Calculated properties

## orthorhombic MgHf₂In₃ (No. 65)
PBEsol results
V/N: 21 Å³ per atom

## hexagonal Mg₃RhCu₂In₃ (No. 189)
MACE-MPA-0 (machine-learned potential) results
V/N: 19 Å³ per atom

## InGa4P4Sb (Imm2)
PBEsol results
V/N: 23 Å³ per atom

## monoclinic Sn₃Bi₆Sb₂As (No. 12)
MACE-MPA-0 (machine-learned potential) results
V/N: 31 Å³ per atom